Computed values

Ag<sub>2</sub>HgGeS<sub>3</sub>Te (space group Cm), +3% biaxial strain in the (001) plane
functional: revTPSS
theoretical E<sub>g</sub>: 0.00 eV

AuCuGa<sub>2</sub>O<sub>4</sub> (space group P-6m2)
functional: PBEsol
Hill-averaged shear modulus G<sub>H</sub>: 60.60 GPa
polycrystalline Young's modulus (Hill): 162.7 GPa
second-order elastic constant C<sub>11</sub>: 250.3 GPa
second-order elastic constant C<sub>12</sub>: 95.46 GPa
second-order elastic constant C<sub>13</sub>: 111.1 GPa

Ni8Sn (space group I4/mmm)
functional: PBEsol
mean atomic volume: 11.3 Å³ per atom

Ag<sub>2</sub>Te<sub>2</sub>Se (space group C2/m), +1.2% shear strain between [100] and [010]
functional: HSE06
DOS near E<sub>F</sub> (about ±0.2 eV): 0.358 states/eV per atom
strain energy per atom: 0.070 meV atom⁻¹
shear stress σ<sub>s</sub>: 0.076 GPa

ordered YHf<sub>0.5</sub>Ti<sub>1.5</sub>Ir<sub>2</sub> (space group C222), +0.8% uniaxial strain along [100]
functional: PET-OMAD-S (machine-learned potential)
mean atomic volume: 19.4 Å³ per atom

CuAgSiSe<sub>3</sub> (space group P2<sub>1</sub>)
functional: B3LYP
Debye temperature from elastic constants: 238.5 K

ordered NbAs<sub>0.125</sub>P<sub>0.875</sub> (space group Cmm2)
functional: N12
DOS near E<sub>F</sub> (about ±0.4 eV): 0.234 states/eV per atom

Hf<sub>3</sub>MoN<sub>4</sub> (space group Pmm2)
functional: PBEsol
B<sub>0</sub>: 295 GPa

FrTl<sub>2</sub>NbS<sub>4</sub> (space group I-42m), -1.6% uniaxial strain along [110]
functional: PBEsol
total (electronic + ionic) dielectric constant: 15.2

Sr<sub>2</sub>NiSi<sub>3</sub> (space group Pmm2)
functional: r²SCAN
DOS near E<sub>F</sub> (about ±0.2 eV): 0.366 states/eV per atom
Drude plasma energy ħω_p averaged over directions: 3.376 eV
product of resistivity and electron mean free path, averaged over directions: 23.72 10⁻¹⁶ Ω m²

PdAgO<sub>2</sub> (space group Pmmm), -1% biaxial strain in the (001) plane
functional: PBEsol+DMFT
largest long-lived d-shell local moment in the paramagnetic state: 0.029 μ_B
largest instantaneous d-electron local moment: 0.869 μ_B
quasiparticle mass renormalisation: 1.015

Cd3ZnSTe3 (space group Amm2)
functional: LDA
mean atomic volume: 29.5 Å³ per atom

CaMgS<sub>2</sub> (space group P4/mmm)
functional: LDA
B<sub>0</sub>: 74 GPa

CsClF6 (space group R-3m)
functional: SevenNet-0 (machine-learned potential)
ΔE<sub>f</sub>: -1.24 eV atom⁻¹

Hf2Zr2CN3 (space group Pmm2), on the lattice of Hf2Ti2CN3
functional: r²SCAN
DOS near E<sub>F</sub> (about ±0.2 eV): 0.267 states/eV per atom

BaGaAlSe<sub>4</sub> (space group P4/nbm)
functional: r²SCAN
remark: doubtful
orientationally averaged effective hole mass (harmonic average): 0.658 m_0

ordered LiGaS<sub>1.5</sub>Se<sub>0.5</sub> (space group C2)
functional: SevenNet-0 (machine-learned potential)
mean atomic volume: 21.4 Å³ per atom

HfNi<sub>3</sub>Zn<sub>4</sub> (space group I4/mmm)
functional: PBEsol
second-order elastic constant C<sub>33</sub>: 201.8 GPa
second-order elastic constant C<sub>44</sub>: 62.72 GPa
ν (Hill average): 0.345
polycrystalline longitudinal sound velocity: 4.617 km/s
v<sub>t</sub> (polycrystal): 2.244 km/s
Debye temperature from elastic constants: 317.2 K

Sc<sub>6</sub>Al<sub>2</sub>CN (space group Fm-3m), +2.4% uniaxial strain along [111], other dimensions held
functional: PBEsol
resistivity ρ at 300 K: 23.2 micro-ohm cm

MgVO<sub>2</sub> (space group C2/m), +2% uniaxial strain along [100]
functional: PBEsol+U
total magnetic moment per atom: 0.00 μB per atom

TaFeIr<sub>2</sub> (space group I-4m2)
functional: HSE06
remark: not the ground state
DOS near E<sub>F</sub> (about ±0.2 eV): 0.265 states/eV per atom
spin polarization near E<sub>F</sub>: -12.87 %
largest local spin magnetic moment μ<sub>spin</sub>: 3.424 μ_B

TiMo5 (space group Cmmm)
functional: r²SCAN
remark: without LO-TO splitting
ω<sub>max</sub>(Γ): 307 cm⁻¹

Ti2Ni (space group I4/mcm), on the lattice of Hf2Ni
functional: r²SCAN
mean nearest-neighbour distance: 2.677 Å
average distance from the Ti site to its 15 nearest neighbors: 3.122 Å

NbAu<sub>3</sub> (space group P4/mmm)
functional: AM05
DOS near E<sub>F</sub> (about ±0.2 eV): 0.578 states/eV per atom
mean carrier speed at the Fermi energy: 5.930 10⁵ m/s